Calculated properties

[r²SCAN] cubic La2MgPd [Fm-3m, no. 225]: formation enthalpy = -0.32 eV per atom
[HSE] Cs2Te3 [Immm]: magnetization M = 0.00 μB per atom
[r²SCAN] cubic FeIr [Pm-3m, no. 221]: ρλ figure of merit = 39.8 10⁻¹⁶ Ω m², resistivity–mean free path product along the most favorable axis = 39.8 10⁻¹⁶ Ω m², ρλ along the worst axis = 39.8 10⁻¹⁶ Ω m², current spin polarisation (positive for majority spin) = 0.00 %
[phonons at Γ and the response to a field (r²SCAN+rVV10)] chalcopyrite-ordered Ga2SbAs: zero-frequency dielectric constant ε(0) given to AMSET = 15.1, effective PO phonon energy ħω_PO = 32 meV
[r²SCAN+rVV10] hexagonal GeSb2Te4: calculated bandgap = 0.33 eV
[r²SCAN+rVV10] cubic Zr(TeO3)2 [Pa-3, no. 205]: modulus of rigidity = 24 GPa, elastic modulus = 58 GPa
[r²SCAN] rhombohedral Ac2S3 [R-3c, no. 167]: D_calc = 5.56 g cm⁻³, ΔE vs. competing phases = 71 meV atom⁻¹, cohesive energy = 5.64 eV per atom [experiment: Ac2S3 (cubic Ce2S3 type, I-43d): density 6.75 g/cm³ (X-ray density from lattice constants, X-ray diffraction)]
[Boltzmann transport at a constant relaxation time (r²SCAN's bands fitted to HSE06's, with spin-orbit coupling)] cubic K3SbS3 [P213, no. 198], temperature: 600, bands: hse06, doping: 21: thermopower at 600 K for hole doping of 10²¹ cm⁻³ within the constant scattering time approximation = 199 μV K⁻¹, conductivity effective mass m*c at 600 K for a hole concentration of 10²¹ cm⁻³ = 17.1 m₀, Nv*K* (p = 10²¹ cm⁻³, T = 600 K) = 0.1, peak thermoelectric power factor (PF) for holes at 600 K with a constant relaxation time of 10 fs = 6.5 μW/(cm K²), doping-optimized p-type power factor along the most favorable axis at 600 K for a 10 fs scattering time = 6.5 μW/(cm K²), thermoelectric power factor (PF) anisotropy ratio, best/worst axis, with hole doping optimised for the best axis (T = 600 K) = 1.0
[r²SCAN] orthorhombic Hf3Mn [Cmcm, no. 63]: modulus of rigidity = 50 GPa, elastic modulus = 130 GPa
[r²SCAN] hexagonal BaTc3N6 [P-62m, no. 189]: cell volume per atom = 13.9 Å³/atom
[HSE06+D3] AgAlP2S6 [P-31c]: magnetization M = 0.00 μB per atom
[r²SCAN] tetragonal Nb2RuB2 [P4/mnc, no. 128]: r2SCAN superconducting gap anisotropy on the Fermi surface = 35 %, coherence length ξ of the defect-free superconductor = 62 nm, defect-free London length λL with the r2SCAN functional = 80 nm, r2SCAN-calculated λ × mean-squared phonon energy = 602 meV², logarithmic average phonon frequency ω_log in r2SCAN = 24.7 meV